DFT results

BN in F-43m, Mg substituting for B at the (111) coherent twin boundary, rotational twin, defect charge q = -1 | HSE06 on r²SCAN geometries (remark: not checked against measurements) | segregation energy (on the site nearest the fault plane, negative if bound, from the side of the polar fault on which the guest's energy is lower) -0.128 eV | segregation energy (on the lowest site near the fault, negative if bound, from the side of the polar fault on which the guest's energy is lower) -0.328 eV
ZnO in P6$_3$mc, Li substituting for Zn at the I2 intrinsic stacking fault on (0001), in the q = -1 charge state | HSE06 on r²SCAN geometries (remark: not checked against measurements) | segregation energy (on the site nearest the fault plane, negative if bound, from the side of the polar fault on which the guest's energy is lower) 0.079 eV | segregation energy (on the lowest site near the fault, negative if bound, from the side of the polar fault on which the guest's energy is lower) 0.002 eV